Computed values

Task: estimate the HSE06 ΔSCF on r2SCAN+rVV10 geometries result for a surface Al atom (bonded to 3 O, and to Cl of the adsorbate; 0.4 Å above the adsorbate-free surface's top heavy atom; Al-O 1.69 to 1.84 Å, Al-adsorbate Cl 2.28 Å; one of 2 alike) beside the adsorbed product of the step SiCl3* → SiCl2* + Cl* (earlier: Si2Cl6 dissociates at its bond to SiCl3; SiCl3 = trichlorosilyl) on bare α-Al2O3(0001) (coverage 0.73 per nm²) (remark: its lab check passed, but had no case like this; the product may have lower forms).
Answer: binding energy offset of the aluminum 2p3/2 photoemission peak from the substrate's own peak 0.92 eV

Q: What does HSE06 ΔSCF on r2SCAN+rVV10 geometries give for a surface Al atom (bonded to 3 N, and to F of the adsorbate; level with the adsorbate-free surface's top heavy atom; one of 4 alike) beside reacted MoF6 (split into F4Mo (on Al and N) and 2 × F (on Al)) on clean (10-10)-oriented AlN surface (coverage 1.08 × 10¹⁴ cm⁻²) (remark: its lab check passed, but had no case like this; other products may be lower)?
A: The binding energy offset of the aluminum 2p3/2 photoemission peak from the substrate's own peak is 0.61 eV.